First-principles data

bare Cu(111) surface, ordered monolayer of the sulfonic acid C10H5F17O3S (R-SO3H → RSO3* + ½ H2, R = 1H,1H,2H,2H-perfluorodecyl), 3.04 molecules/nm², 1 per cell / rev-vdW-DF2 (remark: not checked against measurements) / ΔE$_{rxn}$ per molecule (vs uncoated surface + gas, negative if favourable) -1.60 eV / ΔE$_{rxn}$ per unit area (vs uncoated surface + gas, negative if exothermic) -4.9 eV/nm² / work function Φ of the uncoated substrate 5.06 eV
bare W(110) surface, ordered monolayer of the sulfonic acid C8H18O3S (R-SO3H → RSO3* + ½ H2, R = octyl), 4.72 molecules/nm², 1 per cell / rev-vdW-DF2 (remark: not checked against measurements) / ΔE$_{rxn}$ per molecule (vs uncoated surface + gas, negative if favourable) -3.10 eV / ΔE$_{rxn}$ per unit area (vs uncoated surface + gas, negative if exothermic) -14.6 eV/nm² / work function Φ of the uncoated substrate 5.09 eV
bare Ru(0001) surface, ordered monolayer of the phosphonic acid C6H7O3P (R-PO(OH)2 → RPO3* + H2, R = phenyl), 3.17 molecules/nm², 1 per cell / rev-vdW-DF2 (remark: not checked against measurements) / ΔE$_{rxn}$ per molecule (vs uncoated surface + gas, negative if favourable) -2.12 eV / ΔE$_{rxn}$ per unit area (vs uncoated surface + gas, negative if exothermic) -6.7 eV/nm² / work function Φ of the uncoated substrate 5.35 eV
bare monoclinic HfO2(-111), ordered monolayer of the phosphonic acid C2H7O3P (R-PO(OH)2 → RPO3H* + H*, R = ethyl, H* on a surface anion), 2.29 molecules per nm², 1 per cell / rev-vdW-DF2 (remark: not checked against measurements; protons moved, so the layer isn't quite the equation's product) / ΔE$_{rxn}$ per molecule (vs uncoated surface + gas, negative if favourable) -3.75 eV / ΔE$_{rxn}$ per unit area (vs uncoated surface + gas, negative if exothermic) -8.6 eV/nm²
bare Cu2O(111), ordered monolayer of the phosphonic acid C11H25O3P (R-PO(OH)2 → RPO3H* + H*, R = undecyl, H* on a surface anion), 3.23 molecules per nm², 1 per cell / BEEF-vdW on rev-vdW-DF2 geometries (remark: not checked against measurements; a non-stoichiometric surface may be more stable; includes a rearrangement of the surface) / ΔE$_{rxn}$ per molecule (vs uncoated surface + gas, negative if favourable) -2.71 eV
bare Mo(110) surface, ordered monolayer of the phosphonic acid C11H25O4P (R-PO(OH)2 → RPO3H* + ½ H2, R = 11-hydroxyundecyl), 4.09 molecules/nm², 2 per cell / r2SCAN+rVV10 on rev-vdW-DF2 geometries (remark: not checked against measurements) / ΔE$_{rxn}$ per molecule (vs uncoated surface + gas, negative if favourable) -3.89 eV / work function Φ of the uncoated substrate 4.77 eV
clean anatase TiO$_{2}$(101) surface, ordered monolayer of the thiol C4H10S (R-SH → RS* + H*, R = butyl, H* on a surface anion), 5.17 molecules/nm², 2 per cell / BEEF-vdW on rev-vdW-DF2 geometries (remark: not checked against measurements; protons moved, so the layer isn't quite the equation's product) / ΔE$_{rxn}$ per molecule (vs uncoated surface + gas, negative if favourable) -0.59 eV
hydroxylated α-Al$_{2}$O$_{3}$(0001) slab with 15.3 bridging OH per nm² of surface, ordered monolayer of the silanetriol C11H26O3Si (O-H* + R-Si(OH)3 → O-Si(OH)2R* + H2O, R = undecyl), 5.11 molecules/nm², 1 per cell / optB88-vdW on rev-vdW-DF2 geometries (remark: not checked against measurements; the silanes aren't cross-linked) / ΔE$_{rxn}$ per molecule (vs uncoated surface + gas, negative if favourable) -1.25 eV